Computed values

| formula | space group | system | functional | remark | result |
|---|---|---|---|---|---|
| Fe4Ni5 intermetallic | I4/mmm | (100) surface, slab thickness = 3.8 Å | HISS | - | mean density of states in a window of roughly ±0.2 eV centred on EF 0.182 states/eV per atom; degree of spin polarisation around EF 12.86 %; largest single-site spin moment (m_max) 3.259 Bohr magnetons |
| WAlO4 | Cmmm | (010) surface, 6.6 Å film | PBEsol | - | mean density of states in a window of roughly ±0.2 eV centred on EF 0.450 states/eV per atom |
| Fe2Co2Pd intermetallic | I4/mmm | (101) surface, slab thickness = 10.9 Å | PBEsol | - | mean density of states in a window of roughly ±0.2 eV centred on EF 0.857 states/eV per atom; degree of spin polarisation around EF -50.65 %; largest single-site spin moment (m_max) 2.991 Bohr magnetons |
| ScCuGa2 intermetallic | Cmcm | (010) surface, slab thickness = 9.6 Å | optPBE-vdW | - | mean density of states in a window of roughly ±0.2 eV centred on EF 0.510 states/eV per atom |
| yttrium zinc germanide YZn2Ge2 | Cmcm | (001) surface, slab thickness = 7.9 Å | SG4 | - | mean density of states in a window of roughly ±0.2 eV centred on EF 0.431 states/eV per atom |
| Mn3Sn intermetallic | - | slab model of the (10-10) surface, thickness ~9 Å, Ge replacing the outermost Sn atoms | HSEsol | - | mean density of states in a window of roughly ±0.2 eV centred on EF 0.353 states/eV per atom; degree of spin polarisation around EF -27.25 %; largest single-site spin moment (m_max) 3.818 Bohr magnetons |
| TiPd2 intermetallic | - | slab model of the (001) surface, approximately 9 Å thick | vdW-DF3-opt2 | - | mean density of states in a window of roughly ±0.2 eV centred on EF 0.964 states/eV per atom |
| Sc2ZrZn intermetallic | P4/mmm | (110) surface, slab thickness = 9.0 Å | WC | - | mean density of states in a window of roughly ±0.2 eV centred on EF 1.005 states/eV per atom |
| CrIr4 intermetallic | I4/m | (001) surface, slab thickness = 7.5 Å | PBEsol | - | mean density of states in a window of roughly ±0.2 eV centred on EF 1.178 states/eV per atom; degree of spin polarisation around EF 5.06 %; largest single-site spin moment (m_max) 2.139 Bohr magnetons |
| CaMg3Zn intermetallic | P2_1/m | (010) surface, slab thickness = 8.5 Å | HISS | doubtful | mean density of states in a window of roughly ±0.2 eV centred on EF 0.359 states/eV per atom |
| magnesium zirconium antimonide MgZrSb | - | slab model of the (100) surface, ~11 Å thick, indexed on the ordered crystal's axes, outermost Mg replaced by Zn | LDA | - | mean density of states in a window of roughly ±0.2 eV centred on EF 0.455 states/eV per atom |
| V2CAs2 | R-3m | - | mBEEF | - | mean density of states in a window of roughly ±0.2 eV centred on EF 0.647 states/eV per atom |
| hafnium zirconium titanium telluride Hf2ZrTiTe8 | C2/m | ultrathin sheet, 1-layer-thick film | r²SCAN+D3(BJ) | - | mean density of states in a window of roughly ±0.2 eV centred on EF 0.274 states/eV per atom |
| palladium tin antimonide Pd6SnSb2 | P-62m | (10-10) surface, slab thickness = 6.4 Å | r2SCAN | - | mean density of states in a window of roughly ±0.2 eV centred on EF 0.500 states/eV per atom |
| SrIn5 intermetallic | P6/mmm | - | HSEsol | - | mean density of states in a window of roughly ±0.2 eV centred on EF 0.436 states/eV per atom |
| YRhZn intermetallic | P-62m | (10-10) surface, slab thickness = 18.3 Å | HSE06 | - | mean density of states in a window of roughly ±0.2 eV centred on EF 0.381 states/eV per atom |
| Fe5Pd7 intermetallic | C2/m | (100) surface, slab thickness = 13.2 Å | r2SCAN | - | mean density of states in a window of roughly ±0.2 eV centred on EF 0.680 states/eV per atom; degree of spin polarisation around EF -59.55 %; largest single-site spin moment (m_max) 3.468 Bohr magnetons |
| LaRhIn intermetallic | P-62m | - | r²SCAN+D3(BJ) | - | mean density of states in a window of roughly ±0.2 eV centred on EF 0.705 states/eV per atom |
| CaMg4Pd2 intermetallic | P4_2/mnm | (001) surface, slab thickness = 6.6 Å | r²SCAN+rVV10 | doubtful | mean density of states in a window of roughly ±0.2 eV centred on EF 0.506 states/eV per atom |
| Ni2Ga2Al intermetallic | - | slab model of the (11-20) surface, ~8 Å thick, indexed on the ordered crystal's axes, outermost Al replaced by In | HSE06 | - | mean density of states in a window of roughly ±0.2 eV centred on EF 0.323 states/eV per atom |
| BaPt4Si4 | - | (100) film, about 13 Å thick (on the ordered crystal's own axes), with Pd for the outermost Pt | HISS+SOC | - | mean density of states in a window of roughly ±0.2 eV centred on EF 0.194 states/eV per atom |
| CrPtNi3 | C2/m | (100) surface, 19.0 Å film | r2SCAN | - | mean density of states in a window of roughly ±0.2 eV centred on EF 1.423 states/eV per atom |
| tantalum ruthenium oxide TaRuO4 | I4_1md | (110) surface, slab thickness = 4.8 Å | PBEsol | - | mean density of states in a window of roughly ±0.2 eV centred on EF 0.460 states/eV per atom; degree of spin polarisation around EF 19.66 %; largest single-site spin moment (m_max) 0.439 Bohr magnetons |
| TaRh3 intermetallic | - | slab model of the (111) surface, thickness ~11 Å, Pd replacing the outermost Rh atoms | HSE06 | - | mean density of states in a window of roughly ±0.2 eV centred on EF 0.522 states/eV per atom |
| (010) Mo2Si3C5 surface | Imm2 | slab thickness = 7.6 Å | r²SCAN+SOC | - | mean density of states in a window of roughly ±0.2 eV centred on EF 0.276 states/eV per atom |
| Ti5NbCo6 | Immm | (010) surface, 9.7 Å film | N12 | - | mean density of states in a window of roughly ±0.2 eV centred on EF 0.953 states/eV per atom |
| lanthanum silver fluoride La2AgF8 | C2/m | (010) surface, slab thickness = 16.9 Å | HISS | - | mean density of states in a window of roughly ±0.2 eV centred on EF 0.425 states/eV per atom |
| V2MoAu intermetallic | P4/nmm | (100) surface, slab thickness = 9.2 Å | HSE03 | - | mean density of states in a window of roughly ±0.2 eV centred on EF 0.648 states/eV per atom |
| Co2AgAl intermetallic | P-6m2 | (11-20) surface, slab thickness = 6.7 Å | r²SCAN+rVV10 | - | mean density of states in a window of roughly ±0.2 eV centred on EF 0.484 states/eV per atom; degree of spin polarisation around EF -30.91 %; largest single-site spin moment (m_max) 1.946 Bohr magnetons |
| TaMoS3Se | Cm | ultrathin sheet, layer count 2 | LDA | - | mean density of states in a window of roughly ±0.2 eV centred on EF 0.500 states/eV per atom |
| tungsten vanadium sulfide WVS4 | Cm | ultrathin sheet, 1-layer-thick film | LDA | - | mean density of states in a window of roughly ±0.2 eV centred on EF 0.499 states/eV per atom |
| palladium telluride Pd4Te | P-42_1c | (001) surface, slab thickness = 8.6 Å | rVV10 | - | mean density of states in a window of roughly ±0.2 eV centred on EF 0.825 states/eV per atom |